DFT results

Si substituting for Al next to the O self-interstitial in sapphire (Al2O3) (charge -1, C1 symmetry) was studied in r²SCAN, where its mean distance from Si to 3 O neighbours (for the defect's Si, 80-site cell, one k-point) equals 1.721 Å, its mean distance from O to 3 Al neighbours (for the defect's O, 80-site cell, one k-point) equals 1.895 Å and its net spin moment equals 0 μB.
F substituting for O next to Si substituting for Y in cubic Y2O3 [Ia-3] (charge 0, C1 symmetry) was studied in RPBE at r2SCAN's lattice, where its mean distance from Si to 3 O neighbours (for the defect's Si) equals 1.716 Å and its mean distance from F to 2 Y neighbours (for the defect's F) equals 2.279 Å.
Within PBEsol at r2SCAN's lattice, Si substituting for Hf next to Si substituting for Hf in monoclinic HfO2 (charge +1, C1 symmetry) is found to have a mean distance from Si to 3 O neighbours (for the defect's Si with the shorter distance to its nearest O, 96-site cell, one k-point) of 1.674 Å and a mean distance from Si to 4 O neighbours (for the defect's Si with the longer distance to its nearest O, 96-site cell, one k-point) of 1.761 Å.
Si on Hf's site in HfZrO4 [Pc] (polar orthorhombic phase, Hf and Zr in alternate (001) planes, charge -1, C1 symmetry) was studied in r²SCAN, where its mean distance from Si to 3 O neighbours (for the defect's Si) equals 1.688 Å and its net spin moment equals 1 μB.